Computed values

Q: What does HSE06 (partly with r2SCAN force constants) + T-matrix give for a substitutional vanadium impurity at the Mg site in cubic magnesium oxide (MgO) (Fm-3m) (charge state 0, 3 unpaired spins) (remark: not checked against measurements; leaves out scattering by the defect's spin or reorientation)?
A: The lowest resonant phonon-scattering frequency, sharp or broad, from the scattering phase shifts is 14 THz.

Q: What does r2SCAN + T-matrix give for Ni on C's site in 4H-SiC (P63mc) (4H polytype, quasi-cubic (k) C site, neutral) (remark: not checked against measurements)?
A: The lowest resonant phonon-scattering frequency, sharp or broad, from the scattering phase shifts is 4.1 THz.

Task: estimate the PBEsol (partly with r2SCAN force constants) + T-matrix result for a substitutional In impurity at the Zr site in monoclinic ZrO2 (P2_1/c) (charge state -1) (remark: not checked against measurements; the defect's scattering is probably a little low; a charged defect's resonance can depend on the cell's size; the host's anharmonic force constants fit less well than usual).
Answer: lowest resonant phonon-scattering frequency, sharp or broad, from the scattering phase shifts 8.5 THz

Q: What does r2SCAN + T-matrix give for a vacancy on O's site in ZnInGaO4 (R3m) (ordered model, (3 Ga + 1 Zn)-coordinated O site, neutral) (remark: not checked against measurements; the real, disordered material conducts heat much less well; a lower structure may have been missed; this charge state may not be the stable one)?
A: The lowest resonant phonon-scattering frequency, sharp or broad, from the scattering phase shifts is 3.6 THz.